Calculated properties

At the r²SCAN+rVV10 with HSE06 band edges level, I41/amd In2S3(001) on I41/a BaMoO4(001) shows a barrier height for holes going from the film to the substrate of 2.28 eV and a barrier height for electrons going from the substrate to the film of -1.32 eV. According to r²SCAN+rVV10, a film of Os(0001) on N-terminated Ta2N(−12−11) has a reversible work per unit area to separate the interface into two free surfaces of 4.36 J/m^2, a work of adhesion (capped at twice the metal surface energy) of 4.36 J/m^2, a contact angle of 78.7 ° and an equilibrium interface separation deq of 1.57 angstrom.